First-principles data

a mean-field microkinetic model on r²SCAN+rVV10//rev-vdW-DF2 (worse than guessing on published processes) predicts that thermal atomic layer deposition of Rh on Rh(211) using Rh(CH2CHCH2)3, O3 and H2, pulsed in that order (doses: 10 Pa for 2 s then 100 Pa for 10 s then 100 Pa for 10 s, with 5 s purges) (remark: this model missed its lab check; every site acts as a step edge in the model; the precursor already loosens a ligand as it lands; the model has no sink for the precursor's carbon, so any that stays limits growth; the slab's lower magnetic state isn't used; self-limited growth; the cycles swing, perhaps falsely, and their mean is taken) has a net Rh atom uptake per ALD cycle at 200 °C of 1.4 atoms/nm².
a mean-field microkinetic model on r²SCAN+rVV10//rev-vdW-DF2 (worse than guessing on published processes) gives thermal ALD of RhSi on Si-terminated MnP-type RhSi(011) (axes b < a < c) from Rh(C2H4)2Cp, then SiH4, then H2 (doses: 10 Pa for 2 s then 100 Pa for 10 s then 100 Pa for 10 s, with 5 s purges) (remark: this model missed its lab check; the model has no sink for the precursor's carbon, so any that stays limits growth; no growth of RhSi, with solid SiC favoured; that may be false, as this functional puts deposition too far uphill) a net Rh atom uptake per ALD cycle at 100 °C of 0.00 atoms/nm², a net Si atom uptake per ALD cycle at 100 °C of 0.00 atoms/nm², a net Rh atom uptake per ALD cycle at 200 °C of 0.00 atoms/nm², a net Si atom uptake per ALD cycle at 200 °C of 0.00 atoms/nm², a net Rh atom uptake per ALD cycle at 300 °C of 0.083 atoms/nm² and a net Si atom uptake per ALD cycle at 300 °C of 0.11 atoms/nm².